HSE06 (with PBE's spin-orbit coupling added) predicts that trigonal KSiBO4 [P31c, #159] (gap: HSE06, wavelength: 193, thickness: 500) has a calculated excess of the least direct gap over the band gap with spin-orbit coupling of 0.00 eV.